{"compound": "missing O atom with added F near the SiO2/Si(001) interface (model 2)", "system": "0.8 Å into the Si from interface 1", "method": "TASK", "remark": "one site in one model; the same calculation in HSE06 missed its lab check", "transition level above valence band of Si (+1/-1) [eV]": 0.40}
{"compound": "interstitial H near the interface of HfO2/SiO2 on Si(001) (model 2)", "system": "0.6 Å into the Si from interface 4, the lower (001) face of Si against SiO2, bonded to 1 O at charge +1, bonded to 1 Hf + 1 Si at charge -1", "method": "hybrid DFT (HSE06)", "remark": "one site in one model; its depth differs with its charge; this method missed its lab check", "transition level above valence band of Si (+1/-1) [eV]": 1.02, "transition level below conduction band of Si (+1/-1) [eV]": 0.10, "transition level above valence band of amorphous HfO2 (+1/-1) [eV]": 3.76, "transition level below conduction band of amorphous HfO2 (+1/-1) [eV]": 1.79, "transition level above valence band of amorphous SiO2 (+1/-1) [eV]": 4.74, "transition level below conduction band of amorphous SiO2 (+1/-1) [eV]": 2.74}